Computed values

Crystal	Space group	System	Theory	Remark	Result
Mn_4 supported on single-layer h-BN	-	unreacted with the surface	rev-vdW-DF2	the same calculation in r2SCAN+rVV10 missed its lab check; the flat form may be barely stable, or a saddle; its magnetic state differs between methods	energy of the heaped or upright form less the flat-lying form 0.03 eV
gaseous Ni(CO)3	-	name: tricarbonylnickel	binary-encounter-Bethe (BEB) theory on Hartree-Fock orbitals with an ωB97M-V threshold	not checked against measurements; its ionization threshold is unsure; Hartree-Fock's electronic state may differ from DFT's	peak electron-impact TICS 10.9 Å²; electron energy at the ionization cross section maximum 110 eV
the transition state of the gas-phase silylation CuI + SiH4 → Cu(SiH3) + HI	-	singlet path	ωB97X-D3(BJ)	-	r_Cu–I (breaking bond) 2.46 angstrom; Cu–I Mayer BO (bond being broken) 0.82; r_H–Si (breaking bond) 2.51 angstrom; H–Si Mayer BO (bond being broken) 0.13; distance between the Cu and Si atoms of the bond being made 2.29 angstrom; Cu–Si Mayer bond order (forming bond) 0.82
reaction Ir(cyclo[CCHCHCHCH])(CO)2* → Ir(CO)2* + cyclo[CCHCHCHCH]* on Si-terminated IrSi(011) (axes b < a < c)	-	-	harmonic transition-state theory on rev-vdW-DF2	this method missed its lab check on barriers	200 °C forward rate constant, log10(k/s⁻¹) 5.3; 300 °C forward rate constant, log10(k/s⁻¹) 6.8; 400 °C forward rate constant, log10(k/s⁻¹) 7.9; 300 °C reverse rate constant per site at unit coverages, log10(k/s⁻¹) 4.2
gas-phase dissociative electron attachment e⁻ + Mo(EtCp)H2 → MoH2 + EtCp⁻	-	-	ωB97M-V//ωB97X-D3(BJ)	not checked against measurements	thermochemical threshold at 0 K 1.83 eV
SiH3SiHSiH3 adsorbed on the Si-terminated (111) face of C54-type TiSi2 after preadsorption of 10.3 Cl atoms per nm²	-	1.36 nm² cell	rev-vdW-DF2	the surface itself rearranges; the layer rearranges into a higher form than its reference, and a lower one may exist; an adsorbed state may be short-lived; the layer has a lower arrangement that the search missed; may include a further rebuilding of the surface	shortest bond from adsorbate Si to surface Si 2.41 angstrom; max. Si-H bond length (adsorbate) 1.50 angstrom; longest Si-Si bond length in the adsorbate 2.36 angstrom
CoSi2 (cobalt disilicide)	Fm-3m, cubic	fluorite-type structure, under a constant hydrostatic pressure of 8 GPa, in tension along [100], other stresses relaxed, stress and strain counted from the hydrostatic state	r2SCAN	run without spin, though a magnetic state lies lower at the highest stress; past the first instability in r2SCAN	deformation enthalpy at 15% elongation 98.7 meV/atom; deformation enthalpy at 17.5% elongation 130.0 meV/atom; deformation enthalpy at 20% elongation 164.8 meV/atom; deformation enthalpy at 22.5% elongation 204.1 meV/atom; deformation enthalpy at 25% elongation 248.4 meV/atom; deformation enthalpy at 27.5% elongation 297.3 meV/atom
In2O3 in the amorphous state	-	O atom (bonded to 4 In at 2.05 to 2.31 Å), defect-free, quenched sample 3	r²SCAN with semicore states	such values missed their lab check; a learned potential made the glass	C_Q (e²qQ/h) of ¹⁷O 2.35 MHz
adlayer of MoCp on Mo/N-terminated β-Mo2N(001)	-	1.62 nm² cell	optB88-vdW//rev-vdW-DF2	not checked against measurements	E_f per adsorbate at 0.6 nm⁻² (average, referenced to Mo(s), CH4(g) and H2(g)) 4.98 eV; E_f per adsorbate at 1.9 nm⁻² (average, referenced to Mo(s), CH4(g) and H2(g)) 4.69 eV; E_f per adsorbate at 3.1 nm⁻² (average, referenced to Mo(s), CH4(g) and H2(g)) 4.72 eV; E_f per adsorbate at 3.7 nm⁻² (average, referenced to Mo(s), CH4(g) and H2(g)) 4.79 eV; E_f per adsorbate at 4.3 nm⁻² (average, referenced to Mo(s), CH4(g) and H2(g)) 5.08 eV; E_f per adsorbate at 4.9 nm⁻² (average, referenced to Mo(s), CH4(g) and H2(g)) 5.40 eV
α-tin monoxide	-	Ti interstitial	r²SCAN+rVV10	-	closest titanium–oxygen distance, charge state +2 1.92 angstrom; closest titanium–oxygen distance, charge state +1 1.93 angstrom
reaction 2 Ru(acac)3(g) + 12 SiH2Cl2(g) → Ru2Si3(s) + 9 SiCl2(g) + 9 C2H2(g) + 12 CO(g) + 21 H2(g) + 6 HCl(g)	-	acac: acetylacetonate	rev-vdW-DF2	this method missed its lab check, putting depositions too far uphill	ΔE_elec of reaction 53.12 eV; ΔrG at 200 °C, pi = 1 bar for every gas 18.58 eV; ΔrG at 300 °C, pi = 1 bar for every gas 12.45 eV; ΔrG at 400 °C, pi = 1 bar for every gas 6.30 eV
a-Si3N4 slab terminated by NH2 (4.3 nm⁻²) and NH (4.3 nm⁻²)	-	reaction [C5H8O2]H* + RuO4 → [C5H8O2]ORuO2(OH)* at a full inhibitor layer of pivalic acid (bound by tBuCOOH + NH2* → C5H9O2* + NH3; 3.4 per nm²), less one molecule per cell,, 1.16 nm² cell	HSE06-D3(BJ)//r²SCAN+rVV10	not checked against measurements; its edge-sharing tetrahedra may be unusually reactive; one patch of a glass that a learned potential made; the slab has a lower form	reaction energy with the products still adsorbed, referenced to the separated reactants -2.09 eV
hcp Ru(0001) / B20 PtAl(001) junction	-	listed from the bottom up, matched at 15:4 surface cells, strained by up to 1%, each crystal's close-packed rows turned from the last one's by 7°	r²SCAN + Landauer transport	this method missed its lab check on sharp joins of pure metals; an idealized interface	resistance-area product 8.02 fΩ m²; average reflection probability R for electrons incident from the lower Ru side 94.5 %; R̄ (incident from the upper PtAl) 54.5 %; area-normalised Landauer conductance, G/A 0.09289 ×10¹⁵ S/m²
atomic Cl on the hydroxylated (001) face of monoclinic HfO2, 7.6 bridging OH per nm²	-	coverage 0.95 per nm²	rev-vdW-DF2//r²SCAN+rVV10	not checked against measurements	adsorbate binding energy Eb (more negative = stronger binding) -1.36 eV; adsorption energy relative to ½ Cl2 0.06 eV
reaction Ru(cymene)(chd)* → Ru(cyclo[CH2CHCHCHCHCH])(cymene)* + H* on Ru(0001) precovered with 3.8 NH per nm²	-	1.59 nm² cell, chd: 1,3-cyclohexadiene, cymene: p-cymene	RPBE//rev-vdW-DF2	any barrier to entering the layer is left out	apparent activation barrier, referenced to the gas-phase reactant 2.17 eV
gas-phase dissociative attachment (e + Si(NH2)2 → NH2⁻ + Si(NH2))	-	-	PBE0-D3(BJ)//ωB97X-D3(BJ)	not checked against measurements	thermochemical threshold at 0 K 3.59 eV
gas-phase reaction SiMeCl3 + NH3 → SiMeCl2(NH2) + HCl	-	-	PBE0-D3(BJ)	not checked against measurements; the barrier from the reactants' complex may be much higher	Δ‡H (one step, 298 K, from separated reactants) 48.9 kJ mol⁻¹; entropy of activation at 298 K and 1 bar (elementary step, from separated reactants) -143 J/(mol K)
one Cr atom on free-standing monolayer h-BN with a single B vacancy whose 3 rim atoms are replaced by O	-	-	rev-vdW-DF2 on r²SCAN+rVV10 geometries	the same calculation in r2SCAN+rVV10 missed its lab check	binding energy at the global-minimum site with respect to the free atom, positive if bound 0.35 eV; transition-state energy relative to the isolated atom, for passage through the sheet 2.00 eV; energy relative to an adatom on the pristine sheet at its deepest site -0.10 eV; saddle-point energy for permeation through the sheet, relative to an adatom on the pristine sheet 2.24 eV
regular Zn–O bond near the interface between amorphous InGaZnO4 and amorphous SiO2 on top of it	-	0.6 Å into the amorphous SiO2 from interface 1, total charge 0, reaction: Zn-O + HF → Zn-F + H-O	HISS	one path at one site in one model; an end point may not be fully relaxed; not checked against measurements	forward activation energy 1.25 eV; backward barrier 0.16 eV; energy change of the reaction (products minus reactants) 1.09 eV
alpha-gallium oxide	R-3c, rhombohedral	F interstitial	r²SCAN with HSE06 band edges	a lower state may be missing; a charge may not be stable; the host's gap may be too narrow; the carriers probably lie mostly on the host's atoms; the guest may have taken a host atom's site	(3+/2+) level relative to the valence band maximum 0.82 eV; (3+/2+) level's depth below the conduction band minimum 3.81 eV; (2+/+) level relative to the valence band maximum 0.98 eV; (2+/+) level's depth below the conduction band minimum 3.66 eV
single Mo adatom on W(110) with 0.25 ML Co substituted into the top layer	-	-	PBEsol	not checked against measurements; the added element's arrangement is assumed	Ed (hopping, easiest direction) 1.392 eV; adatom–substrate atom exchange barrier 1.472 eV
amorphous mixed oxide of indium, gallium and zinc in the atomic proportions 2:1:2	-	In atom (bonded to 5 O; to 6 O without the defect; 2.56 Å from the defect) at an O vacancy (charge 0; the missing O was bonded to 2 In, 1 Ga and 1 Zn; nearest metals Zn at 1.5 Å, In at 1.9 Å, Ga at 2.5 Å, In at 2.6 Å and Zn at 3.1 Å)	LAK on r²SCAN geometries	such values missed their lab check, which had only other elements; a learned potential made the glass	¹¹⁵In C_Q 162 MHz
Si-N bond breaking by aqueous N(CH3)4⁺/OH⁻ etchant in the Si nitride model cluster Si(NHSiH3)2(OH)-NHSiH3	-	3 further explicit waters, etchant at 1 mol/L, its parts already together, associative path	r²SCAN-D4/SMD//B3LYP-D4	this method missed its lab check	Gibbs free energy of the reactant complex relative to the separated reactants at 25 °C -17.9 kJ mol⁻¹; ΔG of TS1 for Si-O bond formation at 25 °C with respect to the separate reactants 39.8 kJ mol⁻¹; G(first intermediate, adduct) − G(separated reactants) at 25 °C 15.5 kJ mol⁻¹; free energy of the hydrogen-transfer transition state TS2 with respect to the isolated reactants at 25 °C 37.0 kJ mol⁻¹; ΔG(separated reactants → adduct Int2) at 25 °C 37.3 kJ mol⁻¹; relative free energy of the product complex (PC) at 25 °C, with the sum of the isolated reactants set to zero -46.1 kJ mol⁻¹
gas-phase fragmentation of the CClBr2⁻ anion to Cl⁻ and neutral CBr2	-	-	ωB97M-V//ωB97X-D3(BJ)	not checked against measurements	E_diss at 0 K 1.58 eV